Crystal & Case & Functional & Remark & Segregation energy vs. lowest-energy bulk site in Mo (E$_{seg}$ < 0: bound) [eV] \\
\hline
interstitial C at the asymmetric 48.9° grain boundary (1 -4 0)/(-10 -2 7) (Σ51) in bcc Mo & site ranked 77 of 123 from the most stable by a learned potential, 0.81 solute atoms per nm² & r2SCAN & not checked against measurements & -0.77 \\